Simulation summary

DFT (r2SCAN) gives non-crystalline Mo–B (73 at.% Mo and 27 at.% B) (remark: a learned potential made the glass) a volumetric mass density of 9.089 g/cm³, an average coordination number Z of 12.0, an average bond distance of 2.687 Å and a formation energy of 0.0296 eV per atom. DFT (r2SCAN) gives non-crystalline Fe–Zr–Ni–Ga (59 at.% Fe, 19 at.% Zr, 14 at.% Ni and 8 at.% Ga) (remark: a learned potential made the glass) a volumetric mass density of 7.620 g/cm³, an average coordination number Z of 12.5, an average bond distance of 2.702 Å and a formation energy of -0.0411 eV per atom. r2SCAN with HSE06's shift gives glassy Ga/Zn-doped In₂O₃ (14 cation % Ga and 10 cation % Zn) (remark: a learned potential made the glass) an index of refraction at 633 nm of 2.119. DFT (r2SCAN) gives glassy indium gallium aluminum tin oxide (Ga/(In+Ga+Al+Sn) = 0.19, Al/(In+Ga+Al+Sn) = 0.15, Sn/(In+Ga+Al+Sn) = 0.15) (remark: a learned potential made the glass) an εs of 13.4. DFT (r2SCAN) predicts that glassy titanium barium oxide (Ba/(Ti+Ba) = 0.26) (remark: a learned potential made the glass) has an εs of 22.7. DFT (r2SCAN) gives non-crystalline Co–Hf (89 at.% Co and 11 at.% Hf) (remark: a learned potential made the glass) a volumetric mass density of 9.996 g/cm³, an average bond distance of 2.578 Å and a formation energy of 0.00298 eV per atom. r2SCAN with HSE06's shift gives glassy aluminum silicon titanium oxide (Si/(Al+Si+Ti) = 0.34, Ti/(Al+Si+Ti) = 0.05) (remark: a learned potential made the glass) an index of refraction at 633 nm of 1.640. a learned potential predicts that glassy Ge–Sb–Te (28 at.% Ge, 17 at.% Sb and 55 at.% Te) has a volumetric mass density of 5.747 g/cm³, a number density of atoms of 31.12 atoms/nm³ and a MCN of 3.156. DFT (r2SCAN) gives amorphous In65Si30Zn5 oxide (remark: a learned potential made the glass) an εs of 12.5. r2SCAN+rVV10 predicts that glassy Ga–Ge–Se (30 at.% Ga, 8 at.% Ge and 62 at.% Se) (remark: a learned potential made the glass) has a volumetric mass density of 4.652 g/cm³, an E of 31.2 GPa, an average coordination number Z of 3.06, an average bond distance of 2.432 Å and a formation energy of -0.481 eV per atom. DFT (r2SCAN) gives amorphous Ge27Sb10Te41Se22 (remark: a learned potential made the glass) an εs of 25.0. DFT (r2SCAN) gives amorphous Fe71P16Ni13 (remark: a learned potential made the glass) a volumetric mass density of 7.345 g/cm³, an average coordination number Z of 12.3, an average bond distance of 2.554 Å and a formation energy of -0.0861 eV per atom.